Ga₂Si₄O₁₁ (P1̄) / HSE06+D3(BJ) / calculated E_gap: 5.63 eV
SrCu₂GeP (I4mm) / LDA / calculated E_gap: 0.00 eV